Computed values

With r²SCAN+rVV10, we obtain for wz-AlN:Zn,Hf with 16.7% Zn and 16.7% Hf as percentages of all cation sites ((0001) film at +3% biaxial strain, one quasi-random Al32Zn8Hf8N48 cell) (remark: not checked against measurements) a piezoelectrically stiffened longitudinal sound velocity along the c axis of 7.20 km/s. With r²SCAN+rVV10, we obtain for cation-deficient wurtzite Al₀.₆₇Sc₀.₃₃N with 2.08% of cation sites vacant to compensate Ge on 6.25% of cation sites (stress-free, one quasi-random Al28Sc16Ge3N48 cell) a piezoelectrically stiffened longitudinal sound velocity along the c axis of 8.50 km/s. With r²SCAN+rVV10, we obtain for cation-deficient wurtzite AlN with 2.08% of cation sites vacant to compensate Zr on 6.25% of cation sites (stress-free, one quasi-random Al44Zr3N48 cell) a piezoelectrically stiffened longitudinal sound velocity along the c axis of 10.21 km/s. With LDA, we obtain for wurtzite AlN with Zn on 12.5% of the cation sites and compensating vacancies on 4.17% of the N sites (stress-free, one quasi-random Al42Zn6N46 cell) a piezoelectrically stiffened longitudinal sound velocity along the c axis of 9.89 km/s.